DFT results

With SevenNet-0 (machine-learned potential), we obtain for a WNi$_{3}$(0001) slab (P6$_{3}$/mmc) (d$_{slab}$ = 8.4 Å) a γ$_{surf}$ of 2.21 J/m2.
Calculations on a SrAu$_{2}$SiSe$_{4}$(010) slab (I222) (d$_{slab}$ = 15.4 Å) with PET-OMat-S (machine-learned potential) yield a γ$_{surf}$ of 0.28 J/m2.